Simulation summary

- tetragonal magnesium acetylide [I4/mmm]: PBEsol on HSE06 bands+SOC 300 K electron mobility averaged over x, y and z 71.66 cm² V⁻¹ s⁻¹, electron mobility perpendicular to the c axis at 300 K 56.49 cm² V⁻¹ s⁻¹, μe along c at 300 K 102.0 cm² V⁻¹ s⁻¹
- delafossite ScCuO2 [R-3m], +3% biaxial strain in the (10-10) plane, other dimensions held: GGA-PBEsol (remark: doubtful) harmonic mean of the directional hole effective masses 0.986 mₑ
- half-Heusler NiSbSc: GGA-PBEsol incompressibility 115 GPa
- rhombohedral AlC2Ti [R-3m]: r²SCAN ρ0λ within the basal plane 7.455 10⁻¹⁶ Ω m², ρ0λ along c 12.93 10⁻¹⁶ Ω m²
- ScCdGe [P63mc]: optB86b-vdW mean density of states in a window of roughly ±0.2 eV centred on EF 0.469 states/eV per atom
- zinc-blende GaP [F-43m]: HSE calculated bandgap 2.3 eV [experiment: band gap = 2.26 eV (approximate)]
- tetragonal ClILi2 [P4/mmm]: GGA-PBEsol density 3.396 g/cm³, average nearest-neighbor distance 2.754 Å, average distance d_avg from Cl to the 6 nearest atoms 2.783 Å, average distance d_avg from I to the 6 nearest atoms 2.783 Å
- tetragonal BeLiPS4 [I-4]: PET-OMat-S (machine-learned potential) ΔHf -0.7 eV/atom